Compound & System & Method & Effective coordination number of Ti & Mean bond length of Ti [Å] & Effective coordination number of Zr & Mean bond length of Zr [Å] & Effective coordination number of O & Mean bond length of O [Å] \\
\hline
titanium-doped ZrO$_{2}$ in the polar Pca2_1 phase, Ti on 12.5% of cation sites & coherent with the (111) plane of the polar phase at 0% biaxial strain, in its own most stable orientation, one SQS supercell (Zr$_{28}$Ti$_{4}$O$_{64}$) & r2SCAN+rVV10 & 5.8 & 2.003 & 6.7 & 2.139 & 3.3 & 2.117 \\